Computed values

## TcLiRb2O4 (space group #82)
r²SCAN+D3(BJ) results
CBM effective mass: 2.00 m₀

## Nb5Cr (space group Cmmm)
r2SCAN results
remark: without LO-TO splitting
highest Γ-point phonon frequency: 244 1/cm